Simulation summary

Q: What does ωB97M-V//r2SCAN+rVV10 give for the reaction AlCl3(CO)2* + 3 H* (on O) → Al vacancy holding 3 H + AlCl3(CO)2(g) at a top Al atom (originally bonded to 3 O) on adsorbate-free α-Al$_2$O$_3$(0001) (periodic surface cell, 1.37 nm² in area) (remark: not checked against measurements; a state may be metastable; the last uptake includes an O atom's return to its site)?
A: The desorption energy of the etch product is 2.46 eV.

Q: What does rev-vdW-DF2//r2SCAN+rVV10 give for the reaction Al(C2H5)2* + F* → AlF(C2H5)2(g) at the added Al atom (originally bonded to 5 F) on α-AlF3(01-12) with one added AlF3 unit (1.92 nm² cell) (remark: not checked against measurements; a state may be metastable)?
A: The desorption energy of the etch product is 2.59 eV.

Task: estimate the rev-vdW-DF2//r2SCAN+rVV10 result for the reaction Ga(tfac)2* + F* → Ga vacancy + GaF(tfac)2(g) (tfac = trifluoroacetylacetonate) at a top Ga atom (originally bonded to 3 F and 2 O) on fluorinated β-Ga2O3(010), with 11.6 F per nm² (1.37 nm² cell) (remark: not checked against measurements; a state may be metastable; the surface is metastable, as it has a lower form).
Answer: desorption energy of the etch product 3.41 eV

Task: estimate the ωB97M-V//r2SCAN+rVV10 result for the reaction SnH* + 3 F* → Sn vacancy + SnHF3(g) at a top Sn atom (originally bonded to 5 O and 1 F) on fluorinated rutile SnO$_2$(110) (9.3 F/nm²) (periodic surface cell, 1.29 nm² in area) (remark: not checked against measurements; a state may be metastable; sensitive to the slab's thickness).
Answer: desorption energy of the etch product 5.65 eV

Q: What does RPBE//r2SCAN+rVV10 give for the reaction Hf(OCH3)4* + 4 H* (on O) → Hf vacancy holding 4 H + Hf(OCH3)4(g) at a top Hf atom (originally bonded to 5 O) on uncovered amorphous HfO$_2$ surface (periodic surface cell, 1.19 nm² in area) (remark: not checked against measurements; a state may be metastable; one patch of a glass that a learned potential made)?
A: The desorption energy of the etch product is -0.42 eV.

Task: estimate the RPBE//r2SCAN+rVV10 result for the reaction Ru(CO)3* → Ru(CO)3(g) at the added Ru atom (originally bonded to 3 Ru) on Ru(0001) with an adatom (1.57 nm² cell) (remark: not checked against measurements; a state may be metastable; its electronic state is in doubt).
Answer: desorption energy of the etch product 2.41 eV

Q: What does RPBE//r2SCAN+rVV10 give for the reaction Hf(PMe3)* + 4 F* → Hf vacancy + HfF4(PMe3)(g) at a top Hf atom (originally bonded to 6 F) on amorphous form of HfF$_4$ (periodic surface cell, 1.39 nm² in area) (remark: not checked against measurements; one site of one small amorphous model)?
A: The desorption energy of the etch product is 0.78 eV.

Q: What does r2SCAN+rVV10 give for the reaction HfH3* + F* → Hf vacancy + HfH3F(g) at a top Hf atom (originally bonded to 6 F) on (100) HfF$_4$ surface (periodic surface cell, 1.52 nm² in area) (remark: not checked against measurements)?
A: The desorption energy of the etch product is 3.83 eV.

Q: What does ωB97M-V//r2SCAN+rVV10 give for the reaction Zr(hfac)4* → Zr vacancy + Zr(hfac)4(g) at a top Zr atom (originally bonded to 6 F) on beta-ZrF$_4$ ($\bar{1}$11) (periodic surface cell, 1.80 nm² in area) (remark: not checked against measurements; crowded by its periodic images)?
A: The desorption energy of the etch product is 1.07 eV.

Task: estimate the HSE06-D3(BJ)//r2SCAN+rVV10 result for the reaction Ti(hfac)4* + 4 H* (on O) → Ti vacancy holding 4 H + Ti(hfac)4(g) at a top Ti atom (originally bonded to 5 O) on bare anatase TiO$_2$ (101) slab (periodic surface cell, 1.55 nm² in area) (remark: not checked against measurements; a state may be metastable; crowded by its periodic images).
Answer: desorption energy of the etch product 1.85 eV

Q: What does rev-vdW-DF2//r2SCAN+rVV10 give for the reaction InCl2* + F* → In vacancy + InFCl2(g) at a top In atom (originally bonded to 3 O and 3 F) on F-terminated bixbyite In$_2$O$_3$(111) (3.4 F nm⁻²) (periodic surface cell, 1.78 nm² in area) (remark: not checked against measurements; a state may be metastable)?
A: The desorption energy of the etch product is 5.00 eV.

Q: What does ωB97M-V//r2SCAN+rVV10 give for the reaction Y(Me2amd)2* + F* → Y vacancy + YF(Me2amd)2(g) (Me2amd = N,N'-dimethylacetamidinate) at a top Y atom (originally bonded to 8 F) on YF3(010) (1.66 nm² cell) (remark: not checked against measurements; a state may be metastable)?
A: The desorption energy of the etch product is 5.71 eV.

Task: estimate the rev-vdW-DF2//r2SCAN+rVV10 result for the reaction Zn(N2H4)* + 2 F* → Zn vacancy + ZnF2(N2H4)(g) at a top Zn atom (originally bonded to 4 F and 1 O) on fluorinated wurtzite ZnO(10-10), with 11.9 F per nm² (1.34 nm² cell) (remark: not checked against measurements; the surface is metastable, as it has a lower form).
Answer: desorption energy of the etch product 2.59 eV

Task: estimate the HSE06-D3(BJ)//r2SCAN+rVV10 result for the reaction Cu(acac)* + Cl* → Cu vacancy + CuCl(acac)(g) at a top Cu atom (originally bonded to 4 Cl) on (001) CuCl$_2$ surface (periodic surface cell, 1.67 nm² in area) (remark: not checked against measurements; a lower magnetic state may exist; its electronic state is in doubt).
Answer: desorption energy of the etch product 2.01 eV

Q: What does rev-vdW-DF2//r2SCAN+rVV10 give for the reaction NiI2* → Ni vacancy + NiI2(g) at a top Ni atom (originally bonded to 5 Cl) on (10$\bar{1}$4) NiCl$_2$ surface (periodic surface cell, 1.44 nm² in area) (remark: not checked against measurements)?
A: The desorption energy of the etch product is 2.71 eV.

Q: What does rev-vdW-DF2//r2SCAN+rVV10 give for the reaction La(OiPr)2* + F* → La vacancy + LaF(OiPr)2(g) at a top La atom (originally bonded to 9 F) on (0001) LaF$_3$ surface (periodic surface cell, 1.33 nm² in area) (remark: not checked against measurements)?
A: The desorption energy of the etch product is 5.75 eV.